Computed values

compound	theory	transition-state entropy at 298 K and 1 bar (relative to the separated reactants, singlet path, step 1 of 2) [J/(mol K)]	zero-point contribution to the transition-state enthalpy (relative to the separated reactants, singlet path, step 1 of 2) [kJ/mol]
bimolecular gas-phase exchange MoH(O)2Cl + AlH3 → MoH2(O)2 + AlH2Cl	ωB97X-D3(BJ)	-156.4	10.7